Simulation summary

Compound & Symmetry & System & Theory & Remark & Result \\
\hline
ordered Sn$_{0.25}$Ge$_{0.5}$Si$_{0.25}$O$_2$ & Pmmm, orthorhombic & - & DFT-r2SCAN & - & volume 9.7 Å³/atom \\
In5GaSb2As4 & Pm & - & DFT-PBE & - & density 5.334 g/cm³; mean distance to the nearest neighbour 2.646 Å; lattice constant a 7.691 Å; lattice constant b 4.430 Å; lattice constant c 10.85 Å; β of the conventional cell 90.14 ° \\
ScCu$_2$GaO$_4$ & P$\bar{3}$m1, trigonal & neutral V$_{Ga}$, 32-atom cell & DFT-HSE06 & - & calculated widest gap near the Fermi level 1.876 eV; calculated gap between filled and empty levels 0.000 eV; net spin moment of the cell 3 μB; largest spin moment on one atom 0.280 μB \\
ordered Al$_{0.625}$Ga$_{0.375}$Te$_{0.375}$Se$_{0.375}$S$_{0.25}$ & Pm, monoclinic & - & DFT-r2SCAN & doubtful: it includes the strain energy of another functional's geometry & energy of mixing from Ga8Te3Se3S2 and Al8Te3Se3S2 in the Pm structure -19.50 meV/atom \\